Calculated properties

Calculations on InOI (Pca21) with HSE06 with spin-orbit coupling yield a minimum direct gap minus fundamental gap from HSE06 with spin-orbit coupling of 0.00 eV and an E_g(HSE06) − E_g(HSE06+SOC) of 0.21 eV. Calculations on rock-salt LuTe (Fm-3m) with r2SCAN yield a density of 9.16 g cm⁻³, an E_hull (compound itself excluded from the hull) of 69 meV/atom and a density of states at the Fermi energy of 0.53 per eV per atom.